DFT results

At the LAK with a full core hole on r2SCAN geometries level, a random O atom in InGaZnO₄ (amorphous, quench rate = 270 K/ps) (defect-free) (remark: such values missed their lab check; a learned potential made the glass) shows a photon energy at which the O K-edge cross-section first reaches 0.25 Mb, averaged over the 8 sites bonded to 2 In and 1 Ga (1 eV broadening, calibrated to the measured ZnO peak) of 531.73 eV, an O K-edge onset for O bonded to 2 In + 1 Ga + 1 Zn (σ = 0.25 Mb, 1 eV broadening, calibrated to expt. ZnO peak, avg. of 3 sites) of 532.18 eV, a photon energy at which the O K-edge cross-section first reaches 0.25 Mb, averaged over the 3 sites bonded to 2 In and 2 Zn (1 eV broadening, calibrated to the measured ZnO peak) of 531.87 eV, a photon energy at which the O K-edge cross-section first reaches 0.25 Mb, averaged over the 5 sites bonded to 3 In and 1 Zn (1 eV broadening, calibrated to the measured ZnO peak) of 531.74 eV, a photon energy at which the O K-edge cross-section first reaches 0.25 Mb, averaged over the 5 sites bonded to 1 In and 2 Ga (1 eV broadening, calibrated to the measured ZnO peak) of 532.38 eV and an O K-edge onset for O bonded to 1 In + 1 Ga + 1 Zn (σ = 0.25 Mb, 1 eV broadening, calibrated to expt. ZnO peak, avg. of 6 sites) of 531.90 eV.